Simulation summary

Within DFT (r2SCAN), a Zn atom (bonded to 4 O; 3.68 Å from the defect) at interstitial H (charge -1; as H on metal; nearest metals Ga at 1.5 Å, Zn at 2.1 Å, Ga at 2.7 Å, Zn at 2.9 Å and Ga at 3.1 Å) in amorphous GaZnO_x (Ga/Zn = 1/1) (remark: not checked against measurements; a learned potential made the glass; usually not the lowest form at this charge; includes a lasting rearrangement of the glass; without the cell's charged background, about 0.2 eV higher per unit of positive charge; with the core hole its sign may differ) is found to have an initial-state contribution to the Zn 1s binding energy shift from the average over Zn atoms in the defect-free film of 0.16 eV and an initial-state Zn 1s core-level binding energy shift relative to the same atom in the defect-free structure of 0.03 eV. A Zn atom (bonded to 4 O; 3.63 Å from the defect) at an O vacancy (charge +2; the missing O was bonded to 3 In and 1 Zn; nearest metals In at 2.3 Å, In at 2.4 Å, In at 2.7 Å, Zn at 2.8 Å and Zn at 3.2 Å) in amorphous InZnO_x (In/Zn = 1/5) was studied in DFT (r2SCAN) (remark: not checked against measurements; a learned potential made the glass; without the cell's charged background, about 0.2 eV higher per unit of positive charge; with the core hole its sign may differ), where its initial-state contribution to the Zn 1s binding energy shift from the average over Zn atoms in the defect-free film equals 0.26 eV and its initial-state Zn 1s core-level binding energy shift relative to the same atom in the defect-free structure equals 0.20 eV. Within DFT (r2SCAN), a Zn atom (bonded to 4 O; to 5 O without the defect; 2.94 Å from the defect) at an O vacancy holding one H (charge -1; as H on metal; the missing O was bonded to 2 In and 2 Zn; nearest metals In at 1.4 Å, In at 2.3 Å, Zn at 2.4 Å, Zn at 3.1 Å and Zn at 3.1 Å) in amorphous indium gallium zinc oxide with an atomic ratio of In:Ga:Zn = 2:1:3 (remark: not checked against measurements; a learned potential made the glass; it may ionize in a larger cell; metals trap two of the electrons, and in HSE06 such forms are almost never as stable as charge +1; without the cell's charged background, about 0.2 eV higher per unit of positive charge; with the core hole its sign may differ) is found to have an initial-state contribution to the Zn 1s binding energy shift from the average over Zn atoms in the defect-free film of 0.39 eV and an initial-state Zn 1s core-level binding energy shift relative to the same atom in the defect-free structure of 0.38 eV. A Zn atom (bonded to 5 O; to 4 O without the defect; 2.67 Å from the defect) at interstitial H (charge -1; as a hydroxyl; nearest metals Zn at 2.5 Å, In at 2.5 Å, Zn at 2.6 Å, In at 2.7 Å and Zn at 2.7 Å) in amorphous InZnO_x (In/Zn = 1/3) was studied in DFT (r2SCAN) (remark: not checked against measurements; a learned potential made the glass; it may ionize in a larger cell; metals trap two of the electrons, and in HSE06 such forms are almost never as stable as charge +1; without the cell's charged background, about 0.2 eV higher per unit of positive charge; with the core hole its sign may differ), where its initial-state contribution to the Zn 1s binding energy shift from the average over Zn atoms in the defect-free film equals -0.29 eV and its initial-state Zn 1s core-level binding energy shift relative to the same atom in the defect-free structure equals -0.12 eV. A Zn atom (bonded to 4 O; 2.97 Å from the defect) at an O vacancy holding one H (charge +1; as H on metal; the missing O was bonded to 1 Ga and 3 Zn; nearest metals Zn at 1.9 Å, Zn at 1.9 Å, Ga at 2.4 Å, Zn at 3.0 Å and Ga at 3.4 Å) in amorphous indium gallium zinc oxide with an atomic ratio of In:Ga:Zn = 1:3:2 was studied in DFT (r2SCAN) (remark: not checked against measurements; a learned potential made the glass; without the cell's charged background, about 0.2 eV higher per unit of positive charge; with the core hole its sign may differ), where its initial-state contribution to the Zn 1s binding energy shift from the average over Zn atoms in the defect-free film equals 0.06 eV and its initial-state Zn 1s core-level binding energy shift relative to the same atom in the defect-free structure equals 0.08 eV. Within DFT (r2SCAN), a Zn atom (bonded to 4 O; 3.93 Å from the defect) at interstitial H (charge -1; as a hydroxyl; nearest metals Ga at 2.5 Å, In at 2.7 Å, In at 3.0 Å, Ga at 3.1 Å and Zn at 3.1 Å) in amorphous In-Ga-Zn oxide (In:Ga:Zn = 1:2:1) (remark: not checked against measurements; a learned potential made the glass; it may ionize in a larger cell; metals trap two of the electrons, and in HSE06 such forms are almost never as stable as charge +1; without the cell's charged background, about 0.2 eV higher per unit of positive charge; with the core hole its sign may differ) is found to have an initial-state contribution to the Zn 1s binding energy shift from the average over Zn atoms in the defect-free film of -0.01 eV and an initial-state Zn 1s core-level binding energy shift relative to the same atom in the defect-free structure of -0.12 eV. Within DFT (r2SCAN), a Zn atom (bonded to 4 O; 2.51 Å from the defect) at an O vacancy (charge +2; the missing O was bonded to 1 Ga and 3 Zn; nearest metals Ga at 2.1 Å, Zn at 2.3 Å, Zn at 2.4 Å, Zn at 2.5 Å and Zn at 3.2 Å) in amorphous Ga-Zn oxide (Ga:Zn = 1:2) (remark: not checked against measurements; a learned potential made the glass; without the cell's charged background, about 0.2 eV higher per unit of positive charge; with the core hole its sign may differ) is found to have an initial-state contribution to the Zn 1s binding energy shift from the average over Zn atoms in the defect-free film of 0.41 eV and an initial-state Zn 1s core-level binding energy shift relative to the same atom in the defect-free structure of 0.97 eV. Within DFT (r2SCAN), a Zn atom (bonded to 4 O; 2.84 Å from the defect) at an O vacancy holding two H (charge +2; as one H on metal and a hydroxyl; the missing O was bonded to 4 In; nearest metals In at 1.9 Å, In at 2.4 Å, In at 2.5 Å, In at 2.9 Å and Zn at 3.5 Å) in amorphous In-Zn oxide (In:Zn = 2:1) (remark: not checked against measurements; a learned potential made the glass; without the cell's charged background, about 0.2 eV higher per unit of positive charge; with the core hole its sign may differ) is found to have an initial-state contribution to the Zn 1s binding energy shift from the average over Zn atoms in the defect-free film of 0.11 eV and an initial-state Zn 1s core-level binding energy shift relative to the same atom in the defect-free structure of 0.10 eV. A Zn atom (bonded to 4 O; 3.75 Å from the defect) at an O vacancy holding two H (charge +2; as one H on metal and a hydroxyl; the missing O was bonded to 2 Ga and 1 Zn; nearest metals Ga at 1.7 Å, Zn at 2.0 Å, Ga at 2.9 Å, Zn at 3.0 Å and Ga at 3.3 Å) in amorphous GaZnO_x (Ga/Zn = 1/5) was studied in DFT (r2SCAN) (remark: not checked against measurements; a learned potential made the glass; without the cell's charged background, about 0.2 eV higher per unit of positive charge; with the core hole its sign may differ), where its initial-state contribution to the Zn 1s binding energy shift from the average over Zn atoms in the defect-free film equals 0.52 eV and its initial-state Zn 1s core-level binding energy shift relative to the same atom in the defect-free structure equals 0.28 eV. A Zn atom (bonded to 4 O; to 5 O without the defect; 3.32 Å from the defect) at an O vacancy holding one H (charge +1; as H on metal; the missing O was bonded to 3 In and 1 Zn; nearest metals In at 2.2 Å, In at 2.3 Å, Zn at 2.7 Å, In at 2.7 Å and Zn at 3.6 Å) in amorphous In-Ga-Zn oxide (In:Ga:Zn = 10:1:1) was studied in DFT (r2SCAN) (remark: not checked against measurements; a learned potential made the glass; without the cell's charged background, about 0.2 eV higher per unit of positive charge; with the core hole its sign may differ), where its initial-state contribution to the Zn 1s binding energy shift from the average over Zn atoms in the defect-free film equals -0.26 eV and its initial-state Zn 1s core-level binding energy shift relative to the same atom in the defect-free structure equals 0.10 eV. Within DFT (r2SCAN), a Zn atom (bonded to 4 O; 3.49 Å from the defect) at an O vacancy (charge +2; the missing O was bonded to 2 Ga and 1 Zn; nearest metals Ga at 2.0 Å, Zn at 2.5 Å, Zn at 3.1 Å, Ga at 3.2 Å and Zn at 3.4 Å) in amorphous indium gallium zinc oxide with an atomic ratio of In:Ga:Zn = 1:3:6 (remark: not checked against measurements; a learned potential made the glass; includes a lasting rearrangement of the glass; without the cell's charged background, about 0.2 eV higher per unit of positive charge; with the core hole its sign may differ) is found to have an initial-state contribution to the Zn 1s binding energy shift from the average over Zn atoms in the defect-free film of 0.10 eV and an initial-state Zn 1s core-level binding energy shift relative to the same atom in the defect-free structure of 0.08 eV. Within DFT (r2SCAN), a Zn atom (neighbours O at 1.88, 1.90 and 2.13 Å; H at 1.63 Å; nearest metal Zn at 2.78 Å; 1.63 Å from the defect) at an O vacancy holding one H (charge -1; as H on metal; the missing O was bonded to 1 In and 2 Zn; nearest metals Zn at 1.9 Å, Zn at 2.0 Å, In at 2.4 Å, In at 2.7 Å and Zn at 2.8 Å) in amorphous indium gallium zinc oxide with an atomic ratio of In:Ga:Zn = 5:1:6 (remark: not checked against measurements; a learned potential made the glass; metals trap two of the electrons, and in HSE06 such forms are almost never as stable as charge +1; without the cell's charged background, about 0.2 eV higher per unit of positive charge; with the core hole its sign may differ) is found to have an initial-state contribution to the Zn 1s binding energy shift from the average over Zn atoms in the defect-free film of 0.73 eV and an initial-state Zn 1s core-level binding energy shift relative to the same atom in the defect-free structure of 0.64 eV. Within DFT (r2SCAN), a Zn atom (bonded to 4 O; 3.14 Å from the defect) at an O vacancy with one H 2.4 Å away (charge -1; as H on metal; the missing O was bonded to 2 In and 2 Zn; the metals nearest to the vacant site are In at 1.8 Å, Zn at 2.2 Å, In at 2.4 Å, Zn at 2.4 Å and Zn at 3.5 Å) in amorphous InZnO_x (In/Zn = 1/2) (remark: not checked against measurements; a learned potential made the glass; it may ionize in a larger cell; metals trap two of the electrons, and in HSE06 such forms are almost never as stable as charge +1; without the cell's charged background, about 0.2 eV higher per unit of positive charge; with the core hole its sign may differ) is found to have an initial-state contribution to the Zn 1s binding energy shift from the average over Zn atoms in the defect-free film of 0.32 eV and an initial-state Zn 1s core-level binding energy shift relative to the same atom in the defect-free structure of 0.06 eV. A Zn atom (bonded to 4 O; to 5 O without the defect; 2.26 Å from the defect) at an O vacancy (charge +2; the missing O was bonded to 2 In and 2 Zn; nearest metals In at 1.8 Å, Zn at 2.0 Å, Zn at 2.3 Å, In at 3.0 Å and Ga at 3.3 Å) in amorphous indium gallium zinc oxide with an atomic ratio of In:Ga:Zn = 2:3:1 was studied in DFT (r2SCAN) (remark: not checked against measurements; a learned potential made the glass; without the cell's charged background, about 0.2 eV higher per unit of positive charge; with the core hole its sign may differ), where its initial-state contribution to the Zn 1s binding energy shift from the average over Zn atoms in the defect-free film equals 0.44 eV and its initial-state Zn 1s core-level binding energy shift relative to the same atom in the defect-free structure equals 0.25 eV. Within DFT (r2SCAN), a Zn atom (bonded to 5 O; 2.88 Å from the defect) at two interstitial H from a split H2 (charge 0; as one H on metal and a hydroxyl; the metals nearest to either H are Zn at 1.6 Å, Ga at 2.4 Å, Zn at 2.5 Å, Ga at 2.6 Å and Zn at 2.7 Å) in a-InGaZnO₄ at a low density of 5.53 g/cm³ (remark: not checked against measurements; a learned potential made the glass; with the core hole its sign may differ) is found to have an initial-state contribution to the Zn 1s binding energy shift from the average over Zn atoms in the defect-free film of -0.70 eV and an initial-state Zn 1s core-level binding energy shift relative to the same atom in the defect-free structure of -0.16 eV. Within DFT (r2SCAN), a Zn atom (bonded to 4 O; 2.36 Å from the defect) at an O vacancy holding one H (charge -1; as H on metal; the missing O was bonded to 1 In and 2 Zn; nearest metals Zn at 1.6 Å, Zn at 1.8 Å, In at 1.8 Å, In at 2.8 Å and Zn at 2.8 Å) in amorphous indium gallium zinc oxide with an atomic ratio of In:Ga:Zn = 1:1:4 (remark: not checked against measurements; a learned potential made the glass; metals trap two of the electrons, and in HSE06 such forms are almost never as stable as charge +1; without the cell's charged background, about 0.2 eV higher per unit of positive charge; with the core hole its sign may differ) is found to have an initial-state contribution to the Zn 1s binding energy shift from the average over Zn atoms in the defect-free film of 0.05 eV and an initial-state Zn 1s core-level binding energy shift relative to the same atom in the defect-free structure of -0.02 eV.